Computed values

We ran LDA on 1T-HfSe<sub>2</sub> (P-3m1, No. 164) (-0.5% uniaxial strain parallel to [11-20]) and found that its lowest zone-center optical phonon frequency (negative if imaginary) is 94.96 1/cm. We ran SevenNet-l3i5 (machine-learned potential) on ordered HgGa<sub>0.5</sub>Al<sub>0.5</sub>O<sub>2</sub> (P-3m1, No. 164) and found that its lowest zone-center optical phonon frequency (negative if imaginary) is -25.30 1/cm.